Calculated properties

Ca$_{2}$O$_{5}$Tl$_{2}$ (Cmcm)
functional: DFT (PBE)
magnetization M: 0.00 μB per atom

K$_{2}$MgS$_{4}$Si (I-42m)
functional: r2SCAN+rVV10
density ρ: 2.35 g/cc
energy relative to competing phases: 26 meV/atom
cohesive energy: 3.98 eV per atom

DyLiSb$_{2}$ (P4/nmm)
functional: r2SCAN meta-GGA
mean atomic volume: 24.4 Å³/atom

Li4AgI5 (R3m)
functional: HSEsol
calculated smallest direct band-gap energy E$_{g}$,dir: 3.63 eV
density ρ: 3.96 g/cc
energy relative to competing phases: 1 meV/atom

Ag$_{2}$K$_{2}$S$_{4}$Ti (C222)
functional: HSE06 hybrid DFT
calculated electronic band gap: 2.42 eV

Co$_{2}$SiW (Cm)
functional: r2SCAN meta-GGA
density ρ: 11.72 g/cc
cohesive energy: 5.71 eV per atom
N(E$_{F}$): 0.61 per eV per atom

V2MnGa (F-43m)
functional: DFT (PBE)
density ρ: 7.22 g/cc
energy relative to competing phases: 134 meV/atom
cohesive energy: 4.44 eV per atom

Cr$_{2}$Ga$_{3}$ (P4/m)
functional: r2SCAN meta-GGA
magnetization M: 0.00 μB per atom

TiV3C4 (I4/mmm)
functional: r2SCAN meta-GGA
shear elastic modulus: 218 GPa
elastic modulus: 530 GPa

Mn$_{5}$Pd$_{2}$Rh (R-3m)
functional: r2SCAN meta-GGA
largest atomic magnetic moment: 4.02 Bohr magnetons
magnetization: 1.34 T
magnitude of the spin polarization at the Fermi level: 19 %
ferromagnetic stabilization energy relative to the lowest competing magnetic order: -45 meV per magnetic atom

GaNdNi (Pnma)
functional: DFT (PBE)
E$_{form}$: -0.56 eV per atom

AgPS (Pnma)
functional: r2SCANh
mean atomic volume: 20.8 Å³/atom